{"formula": "tetragonal MgGeP2", "sg": "No. 122", "xc": "vdW-DF-cx", "hole mass (harmonic mean over directions) [m_e]": 0.265}
{"formula": "rhombohedral BePdF6", "sg": "No. 148", "case": "Pt incorporated on the Pd sublattice (Pt(Pd)), 1 out of 4", "xc": "GGA-PBE", "theoretical widest gap near the Fermi level [eV]": 1.143, "theoretical gap between filled and empty levels [eV]": 1.143}
{"formula": "HfPd2", "sg": "I4/mmm", "case": "(110) surface, 9.7 Å film", "xc": "PET-OMat-S (machine-learned potential)", "surface energy [J/m²]": 1.44}
{"formula": "tetragonal Sr2ZrSnO6", "sg": "No. 123", "xc": "rigid-ion Morse (force field)", "volume [Å³ per atom]": 13.9}
{"formula": "ramsdellite MnO2", "sg": "Pnma", "case": "(001) surface, 4.6 Å film", "experimental value": "MnO2 (β, P42/mnm): electron affinity 5.29 eV (pyrolytic, high vacuum after heat treatment)", "xc": "GGA-PBEsol", "remark": "not the ground state", "electron affinity [eV]": 5.90}
{"formula": "B19 Mg0.5Cd0.5", "case": "Hg incorporated on the Cd sublattice (Hg(Cd)), 1 out of 16", "xc": "GGA-PBE", "remark": "doubtful", "density of states within about 0.4 eV of the Fermi level [states/eV per atom]": 0.302}
{"formula": "monoclinic SnPbSi6C4Ge4", "sg": "No. 6", "xc": "RPBE", "remark": "doubtful: it includes the strain energy of another functional's geometry", "energy of mixing from SnSi3C2Ge2 and PbSi3C2Ge2 in the Pm structure [meV/atom]": 42.98}
{"formula": "orthorhombic Pd4Ni2Si3(010) slab", "sg": "No. 38", "case": "15.9 Å thick layer", "xc": "MACE-MPA-0 (machine-learned potential)", "surface energy [J/m²]": 1.69}
{"formula": "Mn3Fe4", "sg": "R-3m", "xc": "PET-OMat-S (machine-learned potential)", "formation energy [eV per atom]": 0.07}
{"formula": "KAgNa2Ti2O6", "sg": "C2", "xc": "GGA-PBEsol", "remark": "doubtful: the cell and its end members may not have kept one structure", "energy of mixing from KNaTiO3 and AgNaTiO3 in the C2/c structure [meV/atom]": 4.669}
{"formula": "rhombohedral ordered MnS0.5Se0.5", "sg": "No. 166", "xc": "GGA-PBEsol", "lattice constant a [Å]": 3.658, "lattice constant c [Å]": 17.70}
{"formula": "rock-salt CaO(110) slab", "case": "6.8 Å thick layer", "experimental value": "CaO (Fm-3m): mean surface energy 1.31 J/m² (298 K, surface enthalpy)", "xc": "PBE+D3(BJ)", "remark": "doubtful: it includes the strain energy of another functional's geometry", "surface energy [J/m²]": 1.75}
{"formula": "tetragonal ZnAlGaSe4", "sg": "No. 82", "case": "Cd incorporated on the Ga sublattice (Cd(Ga)), 1 out of 5", "xc": "DFT-LDA", "remark": "doubtful: it includes the strain energy of another functional's geometry", "substitution energy [eV]": 1.39}
{"formula": "monoclinic Y2Sc3AlN6", "sg": "No. 12", "case": "neutral missing Sc atom (v(Sc)) (site 2 of 2), supercell size: 36 atoms", "xc": "GGA-PBE", "remark": "doubtful", "net spin moment of the cell [μB]": 0.268, "largest spin moment on one atom [μB]": 0.044}
{"formula": "hexagonal TaP(11-20) slab", "sg": "No. 187", "case": "13.1 Å thick layer", "xc": "GGA-PBEsol", "work function [eV]": 4.22}
{"formula": "ε-InSe", "sg": "P-6m2", "case": "sheet, 3 layers", "xc": "DFT-LDA", "ionization energy [eV]": 5.69}
{"formula": "rhombohedral TiAlO3", "sg": "No. 161", "xc": "MACE-MPA-0 (machine-learned potential)", "volume [Å³ per atom]": 9.6}
{"formula": "monoclinic ordered Ga0.5Al0.5As", "sg": "No. 8", "xc": "HSE06 hybrid DFT", "theoretical band gap [eV]": 2.02}
{"formula": "cubic ZnCdGa4O8", "sg": "No. 216", "xc": "MACE-MPA-0 (machine-learned potential)", "transverse speed of sound in a polycrystal [km/s]": 3.139, "elastic Debye temperature [K]": 466.3}
{"formula": "monoclinic In5AlN2Sb4", "sg": "No. 6", "case": "neutral missing Sb atom (v(Sb)) (site 1 of 4), supercell size: 24 atoms", "xc": "GGA-PBE", "density of states within about 0.4 eV of the Fermi level [states/eV per atom]": 0.277}
{"formula": "GeSiO4", "sg": "Cmmm", "case": "(100) surface, 12.3 Å film", "xc": "PBE0@PBE", "electron affinity [eV]": 4.13}
{"formula": "ZrSi2-type HfGe2(001) slab", "case": "5.6 Å thick layer", "xc": "r2SCAN meta-GGA", "mean distance to the nearest neighbour [Å]": 2.628, "distance between the film's outermost nuclei [Å]": 3.972, "shortest distance between two atoms [Å]": 2.486}
{"formula": "monoclinic SnGe4STe4", "sg": "No. 8", "xc": "PBE0", "theoretical widest gap near the Fermi level [eV]": 1.611, "theoretical gap between filled and empty levels [eV]": 1.611}
{"formula": "SiO2", "case": "film, in (0001) orientation,, ~7 Å thick", "xc": "HSE06@PBE", "electron affinity [eV]": 4.36}